Calculated properties

alpha-quartz SiO2 in P3221, carbon–hydrogen defect pair (C_Si–H_i), charge 0, spin 1/2, about C1 symmetry, nucleus: C with 3 O at 1.33 to 1.38 Å, part of the defect and with the most spin; hybrid DFT (HSE06) (remark: this charge is never the stable one); principal ¹³C hyperfine value (smallest in size) 407 MHz; principal ¹³C hyperfine value (middle in size) 407 MHz; principal ¹³C hyperfine value (largest in size) 620 MHz; core-polarization part of the isotropic ¹³C hyperfine coupling -72.0 MHz
Ti(NMe2)4 adsorbed on bare amorphous InGaZnO4, undissociated, 0.86 molecules/nm²; r2SCAN+rVV10 (remark: one small patch, and a learned potential made the glass; at best metastable, as a reacted form is lower in r2SCAN+rVV10); net Bader charge on the adsorbate 0.23 e; vacuum level shift on adsorption -1.47 eV
SiI2* → SiI* + I* on Si-terminated TiSi(210) (b < c < a); optB88-vdW//rev-vdW-DF2 (remark: not checked against measurements; a bond is so stretched that an adsorbate may be little more than its pieces); reaction energy (each species adsorbed separately) 0.12 eV
monoclinic (P21/c) ZrO2 with Mg on 3.12% of the cation sites and compensating vacancies on 1.56% of the O sites, clamped to the polar phase's (111) plane at +3% biaxial strain, in its own lowest orientation, one quasi-random Zr31MgO63 cell; r2SCAN+rVV10; volume per cation site 34.37 Å³; mean in-plane stress (positive if tensile) 0.5 GPa
TiC in Fm-3m, coherent twin on (111) whose composition plane is an anion layer; DFT (r2SCAN) (remark: rough); expansion normal to the fault 0.19 Å
wurtzite ZnO in P63mc, K on Zn's site, with the pure elements as reservoirs; rev-vdW-DF2 with HSE06 band edges (remark: not converged with the cell's size; not checked against measurements); formation energy with Fermi level in mid gap 2.42 eV; most stable charge with Fermi level in mid gap -1 e
Ge on Ti's site in amorphous Ti42C17N41, mean over sites; RPBE on r2SCAN geometries (remark: not checked against measurements; a learned potential made the glass; some hops end in hardly any well; some hops differ from the host atom's; sites were chosen for an easy hop of the host's atom); activation energy of the vacancy hop relative to Ti's own (barrier difference less binding) -1.02 eV
the gas-phase dissociative electron attachment e⁻ + Sb2 → Sb⁻ + Sb, parent molecule: diantimony; PBE0-D3(BJ)//ωB97X-D3(BJ) (remark: not checked against measurements); thermochemical threshold energy at 0 K 1.70 eV
amorphous In-Ga-Zn-O (In:Ga:Zn = 3:1:2), O atom (bonded to 2 In and 2 Zn; 3.58 Å from the defect) at an O vacancy holding two H (charge +2; as one H on metal and a hydroxyl; the missing O was bonded to 2 In, 1 Ga and 1 Zn; nearest metals In at 2.0 Å, In at 2.2 Å, Ga at 2.2 Å, Zn at 2.9 Å and Ga at 3.4 Å); LAK on r2SCAN geometries (remark: such values missed their lab check; a learned potential made the glass); quadrupole coupling C_Q of ¹⁷O 2.61 MHz
the reaction SiBr* + H* → HBr* + Si* on Si-terminated TaSi2(10-12); rev-vdW-DF2 (remark: this method missed its lab check; the surface itself rearranges; an earlier saddle may be higher); activation barrier from the separately adsorbed reactants 1.75 eV
Si(001)/SiO2/HfO2 stack on the silicon substrate, interface 2, the first interface of SiO2 with HfO2; hybrid DFT (HSE06) (remark: one small model of the interface; this method missed its lab check); valence band offset (VBM of amorphous SiO2 less that of amorphous HfO2) -0.31 eV; conduction band offset (CBM of amorphous HfO2 less that of amorphous SiO2) -1.61 eV
an O vacancy in amorphous In-Ga-Zn oxide (In:Ga:Zn = 1:1:4), mean over 4 sites with 1 In + 1 Ga + 1 Zn around the O site; hybrid DFT (HSE06) (remark: a learned potential made the glass; probably too shallow; leaves out levels buried in the valence band; some of its traps are shallow in r2SCAN, and may ionise in a larger cell); filled Kohn-Sham defect level relative to the conduction band minimum (charge 0) -1.12 eV
hydroxylated α-Al2O3(0001), with 15.3 bridging OH per nm², reaction O-H* + Si(OEt)4 → O-Si(OEt)3* + EtOH (first ligand exchange), 1.37 nm² cell; RPBE//r2SCAN+rVV10 (remark: r2SCAN+rVV10 missed its lab check on barriers; a lower path may exist; the saddle covers only part of the step); activation barrier (from the adsorbed state) 1.49 eV; transition-state energy (relative to the separated reactants) 1.85 eV; reverse barrier (from the adsorbed products) 1.31 eV; overall barrier (largest rise from any state to a later one, desorption included) 2.02 eV
gas-phase reaction RhCp(C2H4)2 → RhCp(C2H4) + C2H4; CCSD(T)//PBE0-D3(BJ) (remark: not checked against measurements); bond dissociation enthalpy at 298 K 173.2 kJ/mol
clean (110) facet of W, reaction HfCp2Cl2 → Hf(C5H5)2Cl* + Cl* (HfCp2Cl2 = dichlorobis(cyclopentadienyl)hafnium) at a full inhibitor layer of acetic acid (bound by AcOH → C2H3O2* + ½ H2; 7.4 per nm²), less one molecule per cell,, 1.48 nm² periodic slab, gas held at 10 Pa; transition-state theory on rev-vdW-DF2//r2SCAN+rVV10 (remark: not checked against measurements; from a constrained structure, not a true saddle; its electronic state is in doubt; the inhibitors move aside, over an unknown barrier; with estimated vibrations); Arrhenius activation energy of the reaction from the adsorbed state (250 °C) 1.92 eV; log10 of the rate constant of the reaction from the adsorbed state in s⁻¹ (250 °C) -6.5; log10 of the forward rate per site in s⁻¹, ignoring the reverse reaction (250 °C) -17.6
amorphous Si3N4 with 4.3 NH2 and 4.3 NH per nm², reaction [C7H5O2]* + Ru(EtCp)2 → EtCp* + [C7H5O2]Ru(EtCp) (Ru(EtCp)2 = bis(ethylcyclopentadienyl)ruthenium) at a full inhibitor layer of benzoic acid (bound by PhCOOH + NH2* → C7H5O2* + NH3; 4.3 per nm²), less one molecule per cell,, 1.16 nm² cell, gas at 10 Pa; transition-state theory on rev-vdW-DF2//r2SCAN+rVV10 (remark: not checked against measurements; from a constrained structure, not a true saddle; its edge-sharing tetrahedra may be unusually reactive; one patch of a glass that a learned potential made; the slab has a lower form; with estimated vibrations); log10 of the rate constant of the reaction from the adsorbed state in s⁻¹ (250 °C) -53.2